LDA run on bilayer of α-In2Se3 (fourfold side down) on α-In2Se3 (fourfold side up) in AcBbA AbBcA stacking, under a vertical pressure of 8 GPa, sites lettered from the bottom, anions in capitals (remark: not checked against measurements; a layer's own planes slip at some shifts, so it may keep its form only by symmetry; the stacking is a saddle in r2SCAN+rVV10 once the layers' own planes may shear) finished: energy (enthalpy) relative to AcBbA BcCaB stacking = 635.53 meV per unit cell, perpendicular distance between facing atomic planes of neighbouring layers = 3.112 Å